Calculated properties

We ran r²SCAN+D4 on trigonal ScBr3 (P-31m) and found that its volume is 30.8 Å³ per atom.